DFT results

optB88-vdW predicts that a strontium-for-lanthanum substitution (Sr_La) in La₂IrRh₃Ga₄ (space group C222) (substituted fraction x = 1/6) has a DOS near E_F (about ±0.4 eV) of 0.491 states/eV per atom.
r2SCAN meta-GGA gives a silver-for-copper substitution (Ag_Cu) in V₂CuAl (space group P4/mmm) (substituted fraction x = 1/8) a DOS near E_F (about ±0.4 eV) of 0.804 states/eV per atom.
DFT (PBEsol) predicts that Ba₂PtInO₆ (space group Fm3̄m) has a DOS near E_F (about ±0.4 eV) of 0.558 states/eV per atom.
DFT (PBEsol) predicts that Zr₆AlGaN₂ (space group Amm2) has a DOS near E_F (about ±0.4 eV) of 0.609 states/eV per atom and an enthalpy of mixing ΔH_mix from the Cmcm end members Zr₃AlN and Zr₃GaN of 0.360 meV per atom.
DFT (PBEsol) gives a neutral manganese-on-magnesium antisite defect (Mn_Mg) in Mg₂MnIr₅B₂ (space group P4/mbm) (supercell size: 40 atoms) (remark: not the ground state) a DOS near E_F (about ±0.4 eV) of 0.398 states/eV per atom, a spin polarisation near the Fermi level of 43.66 %, a total spin magnetic moment of the cell of 15.72 Bohr magnetons and a largest on-site spin moment of 3.770 Bohr magnetons.
optB88-vdW predicts that a neutral Sr vacancy in SrMg2InGe (space group I4mm) (25-atom cell) has a DOS near E_F (about ±0.4 eV) of 0.289 states/eV per atom.
TM gives Mg₃Pt₁₂Ge (space group P4/mmm) a DOS near E_F (about ±0.4 eV) of 0.674 states/eV per atom.
vdW-DF-C09 predicts that a silicon-for-antimony substitution (Si_Sb) in SnSb₃ (space group R3̄m) (substituted fraction x = 1/24) has a DOS near E_F (about ±0.4 eV) of 0.357 states/eV per atom.
vdW-DF3-opt2 gives a nitrogen-for-oxygen substitution (N_O) (1-fold site) in BaYP₂O₈ (space group P3̄m1) (substituted fraction x = 1/24) a DOS near E_F (about ±0.4 eV) of 0.621 states/eV per atom.
SOGGA gives a platinum-for-titanium substitution (Pt_Ti) (3-fold site) in Ti₈C₅ (space group R3̄m) (substituted fraction x = 1/16) a DOS near E_F (about ±0.4 eV) of 0.539 states/eV per atom.
r2SCAN meta-GGA gives a neutral iridium vacancy defect (v_Ir) in Ca₂IrAgC (space group P4/mmm) (supercell size: 30 atoms) a DOS near E_F (about ±0.4 eV) of 0.349 states/eV per atom.
r2SCAN meta-GGA gives a strontium-for-lanthanum substitution (Sr_La) in MgLaCu₂Al (space group I4̄m2) (substituted fraction x = 1/5) a DOS near E_F (about ±0.4 eV) of 0.673 states/eV per atom.
OFR2 predicts that a silicon-for-germanium substitution (Si_Ge) (site 2 of 7) in Sn₅Ge₇ (space group Cm) (x_Si = 7.14%) has a DOS near E_F (about ±0.4 eV) of 0.083 states/eV per atom.
DFT (PBEsol) predicts that a neutral tin-on-palladium antisite defect (Sn_Pd) (site 1 of 3) in Pd₅Sn (space group Cmmm) (supercell size: 36 atoms) has a DOS near E_F (about ±0.4 eV) of 0.635 states/eV per atom.
r²SCAN+SOC gives Cu2SnTe3 (space group Cm) a DOS near E_F (about ±0.4 eV) of 0.173 states/eV per atom.
DFT-LDA predicts that a neutral W interstitial in TaW3S7Se (space group Cm) (24-atom cell) (remark: doubtful: the average over energy may be far from the value at the Fermi level itself, and can even change the other way) has a DOS near E_F (about ±0.4 eV) of 0.206 states/eV per atom.
HSE06 hybrid DFT predicts that Na2LiAu3 (space group P63/mmc) has a DOS near E_F (about ±0.4 eV) of 0.219 states/eV per atom.
r²SCAN+SOC predicts that a neutral palladium-on-vanadium antisite defect (Pd_V) in V₃Pd₄ (space group P6/mmm) (supercell size: 28 atoms) has a DOS near E_F (about ±0.4 eV) of 0.841 states/eV per atom.
optB88-vdW predicts that In₂Se (space group P6₃/mmc) has a DOS near E_F (about ±0.4 eV) of 0.278 states/eV per atom.
r²SCAN+rVV10 gives Cs₂VBr₆ (space group Fm3̄m) (remark: doubtful: the run may have ended in a false, metastable or unconverged electronic or spin state) a DOS near E_F (about ±0.4 eV) of 0.468 states/eV per atom, a spin polarisation near the Fermi level of 97.27 % and a largest on-site spin moment of 1.197 Bohr magnetons.
HSE03 gives a neutral gallium vacancy defect (v_Ga) in Zr₁₀Ga₃Bi₃ (space group P6̄2m) (supercell size: 32 atoms) a DOS near E_F (about ±0.4 eV) of 0.612 states/eV per atom.
DFT-LDA predicts that Sn6As2PSe6 (space group C2/m) has a DOS near E_F (about ±0.4 eV) of 0.297 states/eV per atom.
DFT (PBEsol) predicts that a tungsten-for-niobium substitution (W_Nb) (next to 8 Mo and 6 Nb) in Nb₄Mo₅ (space group P3̄m1) (substituted fraction x = 1/16) has a DOS near E_F (about ±0.4 eV) of 0.546 states/eV per atom.
r2SCAN meta-GGA predicts that Ta₂PdS₆ (space group C2/m) has a DOS near E_F (about ±0.4 eV) of 0.097 states/eV per atom.